At the r2SCAN level, LaMn2C2 in I4/mmm shows an imaginary part of the dielectric constant due to interband transitions at 0.5 eV of 32, an imaginary part of the dielectric constant due to interband transitions at 0.75 eV of 29, an imaginary part of the dielectric constant due to interband transitions at 1 eV of 27, an imaginary part of the dielectric constant due to interband transitions at 1.25 eV of 22, an imaginary part of the dielectric constant due to interband transitions at 1.5 eV of 21 and an imaginary part of the dielectric constant due to interband transitions at 2 eV of 15.
According to r2SCAN, Nb2ScGe2 in P4/mbm has an imaginary part of the dielectric constant due to interband transitions at 3 eV of 17 and an imaginary part of the dielectric constant due to interband transitions at 5 eV of 11.
At the r2SCAN level, Ca2Rh2B in C2/c shows an imaginary part of the dielectric constant due to interband transitions at 3 eV of 9.5 and an imaginary part of the dielectric constant due to interband transitions at 5 eV of 5.4.
According to r2SCAN, SnIn3Cu8 in R3m has an imaginary part of the dielectric constant due to interband transitions at 0.5 eV of 65, an imaginary part of the dielectric constant due to interband transitions at 0.75 eV of 67, an imaginary part of the dielectric constant due to interband transitions at 1 eV of 82, an imaginary part of the dielectric constant due to interband transitions at 1.25 eV of 73, an imaginary part of the dielectric constant due to interband transitions at 1.5 eV of 38 and an imaginary part of the dielectric constant due to interband transitions at 2 eV of 22.
At the r2SCAN level, Zn4AuCu4 in I4/mmm shows an imaginary part of the dielectric constant due to interband transitions at 3 eV of 9.5 and an imaginary part of the dielectric constant due to interband transitions at 5 eV of 4.9.
At the r2SCAN level, LaAuSi in P63/mmc shows an imaginary part of the dielectric constant due to interband transitions at 3 eV of 12 and an imaginary part of the dielectric constant due to interband transitions at 5 eV of 9.4.
At the r2SCAN level, PbMgOsO6 in P312 shows an imaginary part of the dielectric constant due to interband transitions at 3 eV of 9.0 and an imaginary part of the dielectric constant due to interband transitions at 5 eV of 1.7.
At the r2SCAN level, Y2AgC in R-3m shows an imaginary part of the dielectric constant due to interband transitions at 0.5 eV of 9.9, an imaginary part of the dielectric constant due to interband transitions at 0.75 eV of 4.1, an imaginary part of the dielectric constant due to interband transitions at 1 eV of 8.0, an imaginary part of the dielectric constant due to interband transitions at 1.25 eV of 12, an imaginary part of the dielectric constant due to interband transitions at 1.5 eV of 14 and an imaginary part of the dielectric constant due to interband transitions at 2 eV of 15.
At the r2SCAN level, InNiY4 in F-43m shows an imaginary part of the dielectric constant due to interband transitions at 0.5 eV of 63, an imaginary part of the dielectric constant due to interband transitions at 0.75 eV of 39, an imaginary part of the dielectric constant due to interband transitions at 1 eV of 31, an imaginary part of the dielectric constant due to interband transitions at 1.25 eV of 26, an imaginary part of the dielectric constant due to interband transitions at 1.5 eV of 23 and an imaginary part of the dielectric constant due to interband transitions at 2 eV of 21.
At the r2SCAN level, Cu3SbS2 in C2/m shows an imaginary part of the dielectric constant due to interband transitions at 0.5 eV of 26, an imaginary part of the dielectric constant due to interband transitions at 0.75 eV of 24, an imaginary part of the dielectric constant due to interband transitions at 1 eV of 16, an imaginary part of the dielectric constant due to interband transitions at 1.25 eV of 15, an imaginary part of the dielectric constant due to interband transitions at 1.5 eV of 10 and an imaginary part of the dielectric constant due to interband transitions at 2 eV of 11.
According to r2SCAN, IrCeH3 in Cmcm has an imaginary part of the dielectric constant due to interband transitions at 3 eV of 9.6 and an imaginary part of the dielectric constant due to interband transitions at 5 eV of 5.9.
At the r2SCAN level, Au4Y5La in P4/mmm shows an imaginary part of the dielectric constant due to interband transitions at 0.5 eV of 71, an imaginary part of the dielectric constant due to interband transitions at 0.75 eV of 51, an imaginary part of the dielectric constant due to interband transitions at 1 eV of 41, an imaginary part of the dielectric constant due to interband transitions at 1.25 eV of 23, an imaginary part of the dielectric constant due to interband transitions at 1.5 eV of 15 and an imaginary part of the dielectric constant due to interband transitions at 2 eV of 10.
At the r2SCAN level, La4AgZn in P4/mmm shows an imaginary part of the dielectric constant due to interband transitions at 3 eV of 8.7 and an imaginary part of the dielectric constant due to interband transitions at 5 eV of 4.2.
According to r2SCAN, AlPt2Pd8 in C2/m has an imaginary part of the dielectric constant due to interband transitions at 3 eV of 11 and an imaginary part of the dielectric constant due to interband transitions at 5 eV of 4.7.
According to r2SCAN, USc2NbC4 in P2/m has an imaginary part of the dielectric constant due to interband transitions at 3 eV of 14 and an imaginary part of the dielectric constant due to interband transitions at 5 eV of 8.6.
At the r2SCAN level, Pd5Ba2As4 in Fmmm shows an imaginary part of the dielectric constant due to interband transitions at 3 eV of 7.8 and an imaginary part of the dielectric constant due to interband transitions at 5 eV of 7.0.
According to r2SCAN, Mg2Ni3Sn2 in R3m has an imaginary part of the dielectric constant due to interband transitions at 0.5 eV of 66, an imaginary part of the dielectric constant due to interband transitions at 0.75 eV of 29, an imaginary part of the dielectric constant due to interband transitions at 1 eV of 24, an imaginary part of the dielectric constant due to interband transitions at 1.25 eV of 18, an imaginary part of the dielectric constant due to interband transitions at 1.5 eV of 10 and an imaginary part of the dielectric constant due to interband transitions at 2 eV of 8.8.
At the r2SCAN level, Mg2RhIr in Cm shows an imaginary part of the dielectric constant due to interband transitions at 3 eV of 14 and an imaginary part of the dielectric constant due to interband transitions at 5 eV of 7.0.
According to r2SCAN+rVV10, IrPd2Te6 in C2/m has an imaginary part of the dielectric constant due to interband transitions at 3 eV of 11 and an imaginary part of the dielectric constant due to interband transitions at 5 eV of 6.0.
According to r2SCAN, In7PdBa2 in P-4m2 has an imaginary part of the dielectric constant due to interband transitions at 0.5 eV of 59, an imaginary part of the dielectric constant due to interband transitions at 0.75 eV of 42, an imaginary part of the dielectric constant due to interband transitions at 1 eV of 23, an imaginary part of the dielectric constant due to interband transitions at 1.25 eV of 18, an imaginary part of the dielectric constant due to interband transitions at 1.5 eV of 29 and an imaginary part of the dielectric constant due to interband transitions at 2 eV of 21.
According to r2SCAN, LaRhIrP2 in P4/nmm has an imaginary part of the dielectric constant due to interband transitions at 0.5 eV of 46, an imaginary part of the dielectric constant due to interband transitions at 0.75 eV of 30, an imaginary part of the dielectric constant due to interband transitions at 1 eV of 25, an imaginary part of the dielectric constant due to interband transitions at 1.25 eV of 21, an imaginary part of the dielectric constant due to interband transitions at 1.5 eV of 17 and an imaginary part of the dielectric constant due to interband transitions at 2 eV of 15.
At the r2SCAN level, VTiH4 in P4/mmm shows an imaginary part of the dielectric constant due to interband transitions at 3 eV of 10 and an imaginary part of the dielectric constant due to interband transitions at 5 eV of 4.4.
At the r2SCAN level, plutonium monosilicide in Pnma shows an imaginary part of the dielectric constant due to interband transitions at 0.5 eV of 25, an imaginary part of the dielectric constant due to interband transitions at 0.75 eV of 22, an imaginary part of the dielectric constant due to interband transitions at 1 eV of 23, an imaginary part of the dielectric constant due to interband transitions at 1.25 eV of 19, an imaginary part of the dielectric constant due to interband transitions at 1.5 eV of 18 and an imaginary part of the dielectric constant due to interband transitions at 2 eV of 15.
According to r2SCAN, Co2UGe2 in I4/mmm has an imaginary part of the dielectric constant due to interband transitions at 3 eV of 9.2 and an imaginary part of the dielectric constant due to interband transitions at 5 eV of 11.